Calculated properties

## ordered Ti2In0.5Al0.5C [P-6m2, hexagonal]
PBEsol results
density of states within about 0.2 eV of the Fermi level: 0.317 states/eV per atom

## rutile CrO2, ε_[001] = +1%, uniaxial
LDA results
density of states within about 0.2 eV of the Fermi level: 0.245 states/eV per atom
spin polarisation near the Fermi level: 99.53 %
largest spin moment on one atom: 1.958 μB

## HfTe2 [P-3m1]
LDA results
density of states within about 0.2 eV of the Fermi level: 0.310 states/eV per atom
mean Fermi velocity: 5.627 10⁵ m/s

## WNbSe3Te [P3m1, trigonal], biaxial ε∥ = +1%, (0001) plane
LDA results
density of states within about 0.2 eV of the Fermi level: 0.512 states/eV per atom

## LiCaMg2 [P4/mmm, tetragonal], biaxial ε∥ = +2.4%, (001) plane
PBE+D3(BJ) results
density of states within about 0.2 eV of the Fermi level: 0.549 states/eV per atom
mean in-plane stress, positive in tension: 1.086 GPa

## CaS3 [Pmm2], at 1 GPa
PBE results
remark: doubtful
density of states within about 0.2 eV of the Fermi level: 0.164 states/eV per atom

## Ni4CuSn5 [P4/m, tetragonal]
WC results
density of states within about 0.2 eV of the Fermi level: 0.550 states/eV per atom

## CsCl-type LiPb
LDA results
density of states within about 0.2 eV of the Fermi level: 0.331 states/eV per atom
mean Fermi velocity: 14.17 10⁵ m/s
shear modulus (Hill average): 14.06 GPa
Young's modulus (Hill average): 37.87 GPa
elastic constant C11: 54.14 GPa
elastic constant C12: 34.53 GPa